DFT results

Within r2SCAN+rVV10, the (110) surface of Cu2GaAlS4 in I-4 is found to have a specific surface energy of 0.8 J m-2.

The (100) face of NaBa₃O₂ in #11 was studied in r²SCAN, where its specific surface energy equals 0.2 J m-2.

The (101̄2) face of Ti₅Ga₃B in #193 was studied in r²SCAN, where its specific surface energy equals 2.1 J m-2.

The (111) face of V₆RhCu in #200 was studied in r²SCAN, where its specific surface energy equals 2.9 J m-2.